SCAN+rVV10 gives VB (space group Pnma) a density of states within about 0.4 eV of the Fermi level of 0.277 states/eV per atom.